When a C atom (bonded to 3 H and Si; one of 3 alike) of intact adsorbed SiMe3Cl on clean c-TaN(100) with a distorted structure (coverage 0.65 per nm²) is calculated with r²SCAN ΔSCF on r²SCAN+rVV10 geometries (remark: not checked against measurements; the thin slab distorts; the surface is metastable, as it has a lower form; the slab is probably too thin, so it may be 0.4 eV off; at best metastable, as a reacted form is lower), the initial-state part of the C 1s shift (relative to C bonded to 3 H and Si in gaseous SiMe3Cl, after adding the adsorbate-free surface's work function) is 0.93 eV. When a C atom (in C9H15Pt; bonded to 3 H and Pt; one of 3 alike) of the adsorbed product of the step Pt(MeCp)Me3 → C9H15Pt* + H* (Pt(MeCp)Me3 dissociates at a C-H bond of the ring's methyl) on adsorbate-free Ru (0001) facet (coverage 0.99 per nm²) is calculated with r²SCAN ΔSCF on r²SCAN+rVV10 geometries (remark: not checked against measurements; the product may have lower forms), the initial-state part of the C 1s shift (relative to C bonded to 3 H and Pt in gaseous Pt(MeCp)Me3, after adding the adsorbate-free surface's work function) is 2.21 eV. We ran r²SCAN ΔSCF on r²SCAN+rVV10 geometries on a C atom (bonded to 2 O, and to N of the surface) of intact adsorbed CO2 on clean AlN(10-10) surface (coverage 1.08 per nm²) (remark: not checked against measurements) and found that its C 1s BE shift, initial-state part (reference: C bonded to 2 O in gas-phase CO2) is -0.21 eV. When a pair made of an interstitial hydrogen atom and an interstitial nitrogen atom in 4H-SiC (4H polytype, charge 0, on the C site with 4 Si at 1.88 to 1.90 Å, atom: C with 1 H at 1.09 Å, 1 N at 1.41 Å and 2 Si at 1.81 Å, 1.1 Å from the defect) is calculated with r²SCAN ΔSCF (remark: such values missed their lab check), the initial-state component of the carbon 1s XPS chemical shift, referenced to the same crystallographic site in the defect-free host is 0.36 eV and the screening contribution to the C 1s binding-energy shift with respect to the corresponding site in the pristine crystal is 0.37 eV. When a C atom (bonded to 2 O and C) of intact adsorbed EtCOOH on a-Al2O3 (7.2 OH/nm²) (coverage 0.90 per nm²) is calculated with r²SCAN ΔSCF on r²SCAN+rVV10 geometries (remark: not checked against measurements; one small patch, and a learned potential made the glass; the surface is metastable, as it has a lower form), the initial-state part of the C 1s shift (relative to C bonded to 2 O and C in gaseous EtCOOH) is 1.24 eV. When a C atom (in C5HF6O2; bonded to O and 2 C) of reacted hexafluoroacetylacetone (enol) (split into C5HF6O2 (on Ga and O) and H (on O)) on pristine β-Ga2O3(010) (coverage 0.73 per nm²) is calculated with r²SCAN ΔSCF on r²SCAN+rVV10 geometries (remark: not checked against measurements; the surface is metastable, as it has a lower form; other products may be lower), the initial-state part of the C 1s shift (relative to C bonded to O and 2 C in gaseous Hhfac, 1.31, 1.36 and 1.52 Å from its heavy neighbours) is 0.27 eV. We ran r²SCAN ΔSCF on r²SCAN+rVV10 geometries on a C atom (bonded to 3 H and C) of intact adsorbed EtSH on adsorbate-free Al (111) facet (coverage 0.91 per nm²) (remark: not checked against measurements) and found that its initial-state part of the C 1s shift (relative to C bonded to 3 H and C in gaseous EtSH, after adding the adsorbate-free surface's work function) is 0.85 eV. When a C atom (in C6H18N3Sn; bonded to 3 H and N; one of 6 alike) of reacted Sn(NMe2)4 (split into C6H18N3Sn (on Ti) and C2H6N (on Ti)) on bare TiN(100) (coverage 0.86 per nm²) is calculated with r²SCAN ΔSCF on r²SCAN+rVV10 geometries (remark: not checked against measurements; other products may be lower), the carbon 1s binding-energy shift due to initial-state effects, relative to C bonded to 3 H and N in an isolated TDMASn molecule, aligned to vacuum by adding the adsorbate-free slab's work function is -0.20 eV. We ran r²SCAN ΔSCF on r²SCAN+rVV10 geometries on a C atom (bonded to H and 2 C) of intact adsorbed acetylacetone (enol) on clean GaAs(110) surface (coverage 0.74 per nm²) (remark: not checked against measurements) and found that its initial-state part of the C 1s shift (relative to C bonded to H and 2 C in gaseous Hacac) is 1.51 eV. When a C atom (bonded to O and Co, and to O of the surface) of intact adsorbed CoCp(CO)2 on bare non-crystalline InGaZnO4 (coverage 0.86 per nm²) is calculated with r²SCAN ΔSCF on r²SCAN+rVV10 geometries (remark: not checked against measurements; one small patch, and a learned potential made the glass; a bond of the surface opens), the initial-state part of the C 1s shift (relative to C bonded to O and Co in gaseous CoCp(CO)2) is 1.91 eV. We ran r²SCAN ΔSCF on r²SCAN+rVV10 geometries on a C atom (bonded to 2 O and C) of intact adsorbed acetic acid on fluorinated m-HfO2(-111) slab with 18.3 F atoms per nm² of surface (coverage 0.76 per nm²) (remark: not checked against measurements; the surface is metastable, as it has a lower form; a bond of the surface opens) and found that its initial-state C 1s binding energy shift with respect to C bound to 2 O and another C in gaseous AcOH is 2.60 eV. When a C atom (in C8H10O2Ru; bonded to 2 H, C and Ru; one of 2 alike) of reacted tricarbonyl(2,3-dimethylbutadiene)ruthenium (split into C8H10O2Ru (on Al and Ru) and CO (on Ru)) on clean RuAl(110) surface (coverage 1.00 per nm²) is calculated with r²SCAN ΔSCF on r²SCAN+rVV10 geometries (remark: not checked against measurements; other products may be lower), the initial-state part of the C 1s shift (relative to C bonded to 2 H, C and Ru in gaseous Ru(dmbd)(CO)3, after adding the adsorbate-free surface's work function) is 0.34 eV. We ran r²SCAN ΔSCF on r²SCAN+rVV10 geometries on a C atom (in C8H24N4Ta; bonded to 3 H and N; one of 8 alike) of the adsorbed product of the step Ta(NMe2)5 → Ta(NMe2)4* + NMe2* on bare Mo(110) (coverage 0.89 per nm²) (remark: not checked against measurements; the product may have lower forms) and found that its initial-state part of the C 1s shift (relative to C bonded to 3 H and N in gaseous Ta(NMe2)5, after adding the adsorbate-free surface's work function) is 2.21 eV. We ran r²SCAN ΔSCF on r²SCAN+rVV10 geometries on a C atom (bonded to 3 H and Si; one of 3 alike) of intact adsorbed SiMe3Cl on adsorbate-free Cu (111) facet (coverage 1.14 per nm²) (remark: not checked against measurements) and found that its initial-state part of the C 1s shift (relative to C bonded to 3 H and Si in gaseous SiMe3Cl, after adding the adsorbate-free surface's work function) is 0.90 eV. When a C atom (bonded to 3 H and O) of intact adsorbed MeOH on adsorbate-free (100) surface of Si0.5Ge0.5 with p(2×2)-ordered tilted dimers (coverage 0.82 per nm²) is calculated with r²SCAN ΔSCF on r²SCAN+rVV10 geometries (remark: not checked against measurements; one random arrangement of the alloy), the initial-state part of the C 1s shift (relative to C bonded to 3 H and O in gaseous MeOH) is 2.03 eV. We ran r²SCAN ΔSCF on r²SCAN+rVV10 geometries on a C atom (in C5H15N2Si; bonded to 3 H and N; one of 4 alike) of reacted SiMe2(NMe2)2 (split into C5H15N2Si (on W) and CH3 (on W)) on adsorbate-free W (110) facet (coverage 0.88 per nm²) (remark: not checked against measurements; other products may be lower) and found that its initial-state part of the C 1s shift (relative to C bonded to 3 H and N in gaseous SiMe2(NMe2)2, after adding the adsorbate-free surface's work function) is 1.49 eV.